According to PET-OMat-S (machine-learned potential), Ru4Co (space group R-3m) (+1.2% isotropic strain within the (0001) plane) has a volume of 13.6 Å³ per atom.